Computed values

HSE06 (on a learned potential's structures, which DFT didn't relax again where its forces were small, with any size correction from that potential's own relaxations, and in HSE06's lattice) run on ScAlO3 (R3c), ion: O, by: vacancy, directions: 1 finished: V_O hopping barrier E_mig for the easiest percolating pathway at the HSE06 level = 0.55 eV
HSE06 (on a learned potential's structures, which DFT didn't relax again where its forces were small, with any size correction from that potential's own relaxations, and in HSE06's lattice) run on Li4ZnTeO6 (C2/m, no. 12), ion: O, by: vacancy, directions: 1 (remark: here with no correction for the supercell's size) finished: V_O hopping barrier E_mig for the easiest percolating pathway at the HSE06 level = 2.52 eV
HSE06 (on a learned potential's structures, which DFT didn't relax again where its forces were small, with any size correction from that potential's own relaxations, and in HSE06's lattice) run on ZnNi4O8 (R-3m, no. 166) finished: V_O hopping barrier E_mig for the easiest percolating pathway at the HSE06 level = 2.38 eV
a search for hops corrected in HSE06 (with a learned potential, which alone relaxed some or all structures) run on calcium metagermanate perovskite (Pnma, no. 62), ion: O, by: vacancy, directions: 1 (remark: here with no correction for the supercell's size) finished: V_O hopping barrier E_mig for the easiest percolating pathway at the HSE06 level = 0.29 eV
a search for hops corrected in HSE06 (with a learned potential, which alone relaxed some or all structures) run on Mg7Co2O9 (Fm-3m, no. 225), ion: O, by: vacancy, directions: 1 (remark: here with no correction for the supercell's size) finished: V_O hopping barrier E_mig for the easiest percolating pathway at the HSE06 level = 2.91 eV
HSE06 (on a learned potential's structures, which DFT didn't relax again where its forces were small, with any size correction from that potential's own relaxations, and in HSE06's lattice) run on CaBiNiTaO6 (Pc, no. 7), ion: O, by: vacancy, directions: 1 finished: V_O hopping barrier E_mig for the easiest percolating pathway at the HSE06 level = 1.09 eV
HSE06 (on a learned potential's structures, which DFT didn't relax again where its forces were small, with any size correction from that potential's own relaxations, and in HSE06's lattice) run on rock-salt CoO (Fm-3m), ion: O, by: vacancy, directions: 1 (remark: here with no correction for the supercell's size) finished: V_O hopping barrier E_mig for the easiest percolating pathway at the HSE06 level = 1.63 eV
HSE06 (on a learned potential's structures, which DFT didn't relax again where its forces were small, with any size correction from that potential's own relaxations, and in HSE06's lattice) run on MgNiO2 (I4/mmm, no. 139), ion: O, by: vacancy, directions: 1 (remark: here with no correction for the supercell's size) finished: V_O hopping barrier E_mig for the easiest percolating pathway at the HSE06 level = 2.78 eV